DFT results

The reaction PH3(g) → PH2* + H* (dissociative adsorption; PH2 goes to the Si atom and H to the Ge atom) at the two atoms of one dimer (bare Si and bare Ge) on clean, fully strained Si<sub>0.75</sub>Ge<sub>0.25</sub>(001)-2×1, lattice-matched in plane to Si (strain −1.0%) (A = 2.36 nm² per surface cell) was studied in HSE06-D3(BJ)//r²SCAN+rVV10 (remark: not checked against measurements; one random arrangement of the alloy), where its precursor-state adsorption energy before reaction (negative = bound) equals -1.41 eV and its energy of the product relative to the separated reactants equals -1.94 eV.
Within r²SCAN+rVV10//rev-vdW-DF2, CO(ads) on Ru(10-15) (in-plane cell area 1.35 nm²) is found to have an adsorption energy per adsorbate averaged over the adlayer, 0.7 per square nanometre, negative if bound of -2.40 eV, an adsorption energy per adsorbate averaged over the adlayer, 3.0 per square nanometre, negative if bound of -2.24 eV, an adsorption energy per adsorbate averaged over the adlayer, 5.9 per square nanometre, negative if bound of -2.20 eV, an adsorption energy per adsorbate averaged over the adlayer, 8.9 per square nanometre, negative if bound of -2.15 eV, an adsorption energy per adsorbate averaged over the adlayer, 11.8 per square nanometre, negative if bound of -2.01 eV and an adsorption energy per adsorbate averaged over the adlayer, 14.8 per square nanometre, negative if bound of -1.75 eV.
The reaction O-H* + TaCl5 → O-TaCl4* + HCl on a-SiO<sub>2</sub> (4.1 OH/nm²) (cell footprint 1.45 nm², gas pressure set to 10 Pa) was studied in transition-state theory on HSE06-D3(BJ)//r²SCAN+rVV10 (remark: not checked against measurements; one patch of a glass that a learned potential made; the slab has a lower form), where its log10 k in s⁻¹ for the product desorption step at 250 °C equals 13.0.
Within optB88-vdW//rev-vdW-DF2, adsorbed SiH<sub>2</sub> on Si-terminated C54-TiSi<sub>2</sub>(111) (remark: the same calculation in rev-vdW-DF2 missed its lab check) is found to have a formation energy with SiH<sub>4</sub>(g) and H<sub>2</sub>(g) as reference states of -0.24 eV.
Within DFT-r2SCAN, an O atom (bonded to 1 In and 2 Ga; 2.58 Å from the defect) at an O vacancy holding one H (charge +1; as H on metal; the missing O was bonded to 2 In and 1 Ga; nearest metals Ga at 1.9 Å, In at 2.0 Å, In at 2.4 Å, Ga at 3.3 Å and Zn at 3.4 Å) in InGaZnO<sub>4</sub> quenched into the amorphous state at 3 K ps⁻¹ (remark: not checked against measurements; a learned potential made the glass; without the cell's charged background, about 0.2 eV higher per unit of positive charge; with the core hole its sign may differ) is found to have an O 1s BE shift (initial state only) vs. mean O BE of the defect-free film of -0.30 eV and an O 1s binding energy shift in the initial-state approximation, relative to the same atom without the defect of 0.15 eV.
MoF on β-Mo<sub>2</sub>N(001) with both Mo and N atoms in the terminating layer was studied in r²SCAN+rVV10//rev-vdW-DF2 (remark: the same calculation in rev-vdW-DF2 missed its lab check), where its formation energy relative to Mo(s), HF(g) and H<sub>2</sub>(g) equals -0.13 eV.
a Si dangling bond (backed by two Si and one O) with B in place of the Si near the interface of HfO2 on Si(001) (0.5 Å inside the Si from interface 1, where its top (001) surface meets HfO<sub>2</sub>) was studied in HISS (remark: one site in one model; not checked against measurements), where its passivation reaction energy (negative if exothermic) exchanging atoms with α-rhombohedral B and Si (Fermi level at mid-gap of Si) equals 0.02 eV.
An S atom (bonded to 2 H, and to Co of the surface) of intact adsorbed H2S on adsorbate-free CoSi<sub>2</sub>(111) cut to expose an intact Si-Co-Si sandwich layer (0.91 nm⁻² coverage) was studied in r²SCAN+rVV10 (remark: at best metastable, as a reacted form is lower), where its bond length d(S-H) equals 1.36 Å, its S–Co(surf) bond length equals 2.24 Å and its vertical position with respect to the top non-H surface atom prior to adsorption equals 1.9 Å.
the gas-phase dissociation HfCl3(NiPr2) → HfCl2(NiPr2) + Cl was studied in r²SCAN-D4//ωB97X-D3(BJ) (remark: not checked against measurements), where its ΔE<sub>diss</sub>(0 K) equals 5.38 eV.
Within PBE0-D3(BJ)//ωB97X-D3(BJ), the gas-phase dissociative ionization e⁻ + AlHEt → AlH⁺ + C2H5 + 2 e⁻ (remark: not checked against measurements) is found to have an E<sub>th</sub> (thermochemical, 0 K) of 9.93 eV.
Within RPA@PBEsol//r²SCAN+rVV10, CF2 adsorbed on bare Cu(111) (coverage 1.14 per nm², intact) (remark: not checked against measurements) is found to have an adsorption energy, negative when adsorption is favourable of -0.92 eV.
Within PBE0-D3(BJ)//ωB97X-D3(BJ), the initial complex formed between CuCl and SiH<sub>2</sub>Cl<sub>2</sub> in the gas phase before the oxidative-addition step that yields CuH(SiHCl<sub>2</sub>)Cl (total electron spin 0) (remark: not checked against measurements) is found to have a ΔH_298 with respect to the isolated reactants of -87.7 kJ/mol.